## oxygen vacancy near the a-SiO₂/a-InGaZnO₄ interface (model 2), 0.5 Å into the amorphous InGaZnO4 from interface 1
HISS results
remark: one site in one model; a metastable level in HSE06; the glass itself may hold the carrier; includes a wider rearrangement of the stack; the same calculation in HSE06 missed its lab check
+1/0 CTL referenced to the VBM of amorphous InGaZnO₄: 3.09 eV